According to PET-OMat-S (machine-learned potential), W2MoNi [No. 225] has an elastic constant C11 of 202.2 GPa, an elastic constant C12 of 251.1 GPa and an elastic constant C44 of 128.2 GPa.

According to PET-OMat-S (machine-learned potential), AgAuNiSb [No. 156] (remark: doubtful: the cell is unstable against strain in DFT) has an elastic constant C11 of 83.93 GPa, an elastic constant C12 of 84.60 GPa, an elastic constant C13 of 71.05 GPa, an elastic constant C33 of 82.41 GPa and an elastic constant C44 of -88.05 GPa.

At the EAM (force field) level, CsCl-type PtAl shows an elastic constant C11 of 46.72 GPa, an elastic constant C12 of 122.7 GPa and an elastic constant C44 of 33.99 GPa.

At the MACE-MPA-0 (machine-learned potential) level, Pb2Lu2O5 [No. 123] (on the lattice of Ba2Lu2O5) shows an elastic constant C11 of -3.99 GPa, an elastic constant C12 of 228.0 GPa, an elastic constant C13 of 42.49 GPa, an elastic constant C33 of 98.19 GPa and an elastic constant C44 of 21.52 GPa.

According to PET-OMat-S (machine-learned potential), MnZn3S2Te2 [No. 166] has an elastic constant C11 of 68.87 GPa, an elastic constant C12 of 63.66 GPa, an elastic constant C13 of 45.17 GPa, an elastic constant C33 of 110.1 GPa and an elastic constant C44 of -1.17 GPa.

According to PET-MAD-S 1.6 (machine-learned potential), Cd2Hg2SeTe3 [R-3m] has an elastic constant C11 of 70.73 GPa, an elastic constant C12 of 47.33 GPa, an elastic constant C13 of 37.27 GPa, an elastic constant C33 of 79.90 GPa and an elastic constant C44 of 3.27 GPa.

According to PET-OMAD-S (machine-learned potential), Al4W2Mo3 [No. 164] has an elastic constant C11 of 282.2 GPa, an elastic constant C12 of 170.5 GPa, an elastic constant C13 of 98.87 GPa, an elastic constant C33 of 363.0 GPa and an elastic constant C44 of -62.65 GPa.

According to MACE-MPA-0 (machine-learned potential), CaZrO3 [R-3c] has an elastic constant C11 of 261.5 GPa, an elastic constant C12 of 153.1 GPa, an elastic constant C13 of 91.60 GPa, an elastic constant C33 of 205.7 GPa and an elastic constant C44 of 0.38 GPa.

At the PBEsol level, SrPdSb2O6 [No. 146] (on the lattice of SrPdBi2O6) shows an elastic constant C11 of 69.87 GPa, an elastic constant C12 of 84.72 GPa, an elastic constant C13 of 12.32 GPa, an elastic constant C33 of 22.11 GPa and an elastic constant C44 of 2.50 GPa.

At the PET-OMat-S (machine-learned potential) level, LaZn2GeSb [No. 129] shows an elastic constant C11 of 51.25 GPa, an elastic constant C12 of 73.28 GPa, an elastic constant C13 of 43.50 GPa, an elastic constant C33 of 80.34 GPa and an elastic constant C44 of 6.46 GPa.

According to MACE-MPA-0 (machine-learned potential), CaPt2GeSi [No. 129] has an elastic constant C11 of 151.4 GPa, an elastic constant C12 of 57.08 GPa, an elastic constant C13 of 103.5 GPa, an elastic constant C33 of 161.3 GPa and an elastic constant C44 of 27.82 GPa.

According to PET-MAD-S 1.6 (machine-learned potential), Pb3ZnTe4 [No. 166] has an elastic constant C11 of 45.39 GPa, an elastic constant C12 of 45.03 GPa, an elastic constant C13 of 31.69 GPa, an elastic constant C33 of 68.48 GPa and an elastic constant C44 of 20.34 GPa.

At the PBEsol level, CaB2Te4 [No. 87] shows an elastic constant C11 of 47.43 GPa, an elastic constant C12 of 15.45 GPa, an elastic constant C13 of 3.31 GPa, an elastic constant C33 of 84.01 GPa and an elastic constant C44 of -0.32 GPa.

At the PET-OMat-S (machine-learned potential) level, TiRhPdGa [No. 216] (on the lattice of MnRhPdGa) shows an elastic constant C11 of 160.4 GPa, an elastic constant C12 of 221.7 GPa and an elastic constant C44 of 77.79 GPa.

According to PET-MAD-S 1.6 (machine-learned potential), ordered Sn0.5Si0.5C7 [No. 160] has an elastic constant C11 of 735.0 GPa, an elastic constant C12 of 123.6 GPa, an elastic constant C13 of 40.66 GPa, an elastic constant C33 of 411.8 GPa and an elastic constant C44 of -496.6 GPa.

At the PBEsol level, Fe2Ir2Co2GaSi [No. 115] shows an elastic constant C11 of 322.3 GPa, an elastic constant C12 of 160.6 GPa, an elastic constant C13 of 218.7 GPa, an elastic constant C33 of 291.0 GPa, an elastic constant C44 of 103.5 GPa and a Poisson's ratio (Hill average) of 0.353.

According to PET-OMat-S (machine-learned potential), BaAgZn6 [No. 123] (remark: doubtful: the cell is unstable against strain in DFT) has an elastic constant C11 of 72.89 GPa, an elastic constant C12 of 19.26 GPa, an elastic constant C13 of 38.24 GPa, an elastic constant C33 of 60.00 GPa and an elastic constant C44 of 0.22 GPa.

According to MACE-MPA-0 (machine-learned potential), YbMn2Ga2 [No. 139] (remark: not the ground state) has an elastic constant C11 of 68.06 GPa, an elastic constant C12 of 69.88 GPa, an elastic constant C13 of 47.93 GPa, an elastic constant C33 of 92.86 GPa and an elastic constant C44 of 45.28 GPa.

At the MACE-MPA-0 (machine-learned potential) level, Fe5Pt3 [I4/mmm] (on the lattice of Fe5Co3) shows an elastic constant C11 of 564.0 GPa, an elastic constant C12 of 114.6 GPa, an elastic constant C13 of 371.3 GPa, an elastic constant C33 of 330.9 GPa and an elastic constant C44 of 195.7 GPa.

According to MACE-MPA-0 (machine-learned potential), LaSn [Pm-3m] (remark: doubtful: the cell is unstable against strain in DFT) has an elastic constant C11 of 9.68 GPa, an elastic constant C12 of 50.60 GPa and an elastic constant C44 of -1.00 GPa.

At the HSE03 level, HfAlIr2 [No. 225] (remark: doubtful: the cell is unstable against strain in DFT) shows an elastic constant C11 of -15.56 GPa, an elastic constant C12 of 358.6 GPa and an elastic constant C44 of 89.10 GPa.

At the PBEsol level, Li2CP2 [No. 139] shows an elastic constant C11 of 36.50 GPa, an elastic constant C12 of 11.72 GPa, an elastic constant C13 of 18.76 GPa, an elastic constant C33 of 24.40 GPa and an elastic constant C44 of -0.37 GPa.

According to PET-OMAD-S (machine-learned potential), Ti8ZnC4 [I4/m] has an elastic constant C11 of 80.05 GPa, an elastic constant C12 of 226.2 GPa, an elastic constant C13 of 71.03 GPa, an elastic constant C33 of 318.4 GPa and an elastic constant C44 of 91.50 GPa.

At the EAM (force field) level, TiCoCu [No. 107] (remark: doubtful: it relaxed to a cell whose proportions differ from the given one's by over 8%) shows an elastic constant C11 of 126.4 GPa, an elastic constant C12 of 131.0 GPa, an elastic constant C13 of 118.8 GPa, an elastic constant C33 of 148.4 GPa and an elastic constant C44 of 85.72 GPa.

According to MACE-MPA-0 (machine-learned potential), Rb3TaTe4 [No. 217] has an elastic constant C11 of 27.30 GPa, an elastic constant C12 of 6.68 GPa and an elastic constant C44 of -2.27 GPa.

According to PBEsol, Ti3In [No. 123] (remark: doubtful: the cell is unstable against strain in DFT) has an elastic constant C11 of 91.36 GPa, an elastic constant C12 of 140.0 GPa, an elastic constant C13 of 104.3 GPa, an elastic constant C33 of 121.9 GPa and an elastic constant C44 of 73.80 GPa.

At the MACE-MPA-0 (machine-learned potential) level, TaRuAgAl [No. 216] shows an elastic constant C11 of 171.4 GPa, an elastic constant C12 of 194.2 GPa and an elastic constant C44 of 56.65 GPa.

According to MACE-MPA-0 (machine-learned potential), Gd4BiSbN4 [P4/mmm] (remark: doubtful: it relaxed to a cell whose proportions differ from the given one's by over 8%) has an elastic constant C11 of 75.25 GPa, an elastic constant C12 of 35.08 GPa, an elastic constant C13 of 26.25 GPa, an elastic constant C33 of 62.20 GPa and an elastic constant C44 of 9.52 GPa.

According to r2SCAN, BaInAlF6 [No. 149] (remark: doubtful: the cell is unstable against strain in DFT) has an elastic constant C11 of 47.53 GPa, an elastic constant C12 of 84.45 GPa, an elastic constant C13 of 16.44 GPa, an elastic constant C33 of 19.84 GPa and an elastic constant C44 of 4.60 GPa.

According to PET-OMAD-S (machine-learned potential), PbZn4S3Se2 [No. 107] has an elastic constant C11 of 131.8 GPa, an elastic constant C12 of 30.79 GPa, an elastic constant C13 of 46.81 GPa, an elastic constant C33 of 51.06 GPa and an elastic constant C44 of -71.66 GPa.

According to PBEsol, RbMgAs [No. 129] (on the lattice of RbMgSb) has an elastic constant C11 of 37.73 GPa, an elastic constant C12 of -1.00 GPa, an elastic constant C13 of 1.15 GPa, an elastic constant C33 of -2.11 GPa and an elastic constant C44 of 9.73 GPa.

At the PET-OMAD-S (machine-learned potential) level, Cu5Zn4Al [No. 123] shows an elastic constant C11 of 123.8 GPa, an elastic constant C12 of 124.1 GPa, an elastic constant C13 of 116.6 GPa, an elastic constant C33 of 134.6 GPa and an elastic constant C44 of 89.63 GPa.